crystal & case & theory & remark & mean ICOHP per H-O bond, added H with 1 O neighbors [eV] & ICOBI-derived mean bond order of H–O bonds formed by added H having 1 O in the first coordination shell \\
\hline
previously adsorbate-free (110) face of rutile-structure GeO$_{2}$ loaded with 1.9 HF per square nanometer & 1.07 nm² supercell & r2SCAN+rVV10 & from a provisional projection; sensitive to the slab's thickness & -9.13 & 0.76 \\